{"compound": "O interstitial in a TiN(001)/amorphous HfO2/TiN(001) stack with 5.2 additional O per nm²", "system": "4.3 Å from the electrode surface plane at interface 1, inside amorphous HfO2, 8.6×10¹³ cm⁻²", "method": "LAK", "remark": "one site in one model; includes a wider rearrangement of the stack; another form of the defect shifts it differently; only its sign was checked against measurements", "electron barrier shift (positive for an increase in effective work function) [eV]": 0.50}
{"compound": "O_N substitutional defect in the TiN(001)/m-ZrO2(010)/TiN(001) heterostructure", "system": "electrode plane in contact with the oxide, interface 1, first shell of 5 Ti, defect coverage 9.2×10¹³ cm⁻²", "method": "HSE06", "remark": "one site in one model; only its sign was checked against measurements", "electron barrier shift (positive for an increase in effective work function) [eV]": -0.10}
{"compound": "Al substituting for N in an orthorhombic Hf0.5Zr0.5O2 capacitor with TiN(111) electrodes and 5.6 additional O atoms per nm²", "system": "electrode plane in contact with the oxide, interface 1, first shell of 6 Ti, defect coverage 6.3×10¹³ cm⁻²", "method": "LAK", "remark": "one site in one model; the defect moves or rebonds away from this site; the oxide holds a little charge at the Fermi level; only its sign was checked against measurements", "electron barrier shift (positive for an increase in effective work function) [eV]": 0.04}